LAK on r²SCAN geometries run on glassy InGaZnO4, Zn atom (bonded to 3 O; to 4 O without the defect; 1.62 Å from the defect) at an O vacancy (charge 0; the missing O was bonded to 1 In, 1 Ga and 1 Zn; nearest metals Zn at 1.6 Å, Ga at 1.9 Å, In at 1.9 Å, Ga at 2.6 Å and Ga at 3.0 Å) (remark: such values missed their lab check; a learned potential made the glass) finished: quadrupole coupling C_Q of ⁶⁷Zn = 14.7 MHz